Computed values

trigonal VSn₃S₄Te₄ (space group P3m1, No. 156) by rMS-RPBEl -> magnetic moment per atom 0.10 μB/atom